Rh3Bi2S2 in I213, P substituting for S, 1 in 8 by optB88-vdW → density of electronic states g(E) within roughly 0.4 eV on either side of the Fermi level 0.516 states/eV per atom